Computed values

HSEsol predicts that Al2Ga4Ca3(010) surface [C2/m] (8.8 Å thick film) (remark: doubtful: it includes the strain energy of another functional's geometry) has a surface energy of 1.12 J/m2.
vdW-DF-cx gives an isolated sheet of CuP2BiSe6 [R-3] (1 monolayer) a mean electron effective mass of 0.17 m_e.